With DFT-r2SCAN, we obtain for Bi2O2(SO4) (C2/c) (T = 300 K) a 50% quantile of the κL-weighted phonon frequency distribution for a 100 nm grain size of 73 1/cm and a 90% quantile of the κL-weighted phonon frequency distribution for a 100 nm grain size of 419 1/cm.